Q: What does transition-state theory on ωB97M-V//r²SCAN+rVV10 give for the reaction O-WF5* + H2O2 → O-WF4(OOH)* + HF (co-reactant's ligand exchange; following O-H* + WF6 → O-WF5* + HF; the grafted W is bonded to one O of the surface) on alpha-cristobalite SiO2 (101) surface, single silanol coverage 4.9 /nm² (1.63 nm² supercell) (remark: r2SCAN+rVV10 missed its lab check on barriers; a lower path may exist; the products lie above the transition state)?
A: The log10 k (s⁻¹) for barrier crossing from the adsorbed state, 300 °C is 2.6 and the log10 k (s⁻¹) for barrier crossing from the adsorbed state, 400 °C is 3.8.

Task: estimate the transition-state theory on ωB97M-V//r²SCAN+rVV10 result for the etch step (*Si)3SiH + HF(g) + NH3(g) → (*Si)3SiF + H2(g) + NH3(g) (HF replacing H, with NH3 as the proton's relay) on H-terminated Si(111) with one H per top-layer Si atom (1.15 nm² supercell) (remark: r2SCAN+rVV10 missed its lab check on barriers).
Answer: log10 k (k in s⁻¹) at 25 °C, starting from the adsorbed state -3.5, log10 k (k in s⁻¹) at 250 °C, starting from the adsorbed state 2.6 and log10 k (k in s⁻¹) at 600 °C, starting from the adsorbed state 5.8

Q: What does transition-state theory on r²SCAN+rVV10 give for the reaction Ge (second layer) + Si (top layer) → Ge (top layer) + Si (second layer) (direct exchange between the top two layers; the two bonded atoms swap places directly, with no adatom or vacancy to help) on adsorbate-free Si(001)-(2×1) strained biaxially by +3.0% in the surface plane (2.51 nm² supercell) (remark: not checked against measurements; a bare dimer is flat rather than buckled in some state; a higher saddle may lie on the way; a structure isn't fully relaxed; on this stretched face a flat dimer may be lower; other bonds change too)?
A: The lg(k/s⁻¹) at 400 °C is 0.4, the lg(k/s⁻¹) at 600 °C is 3.4, the lg(k/s⁻¹) at 800 °C is 5.3 and the lg(k/s⁻¹) at 1000 °C is 6.6.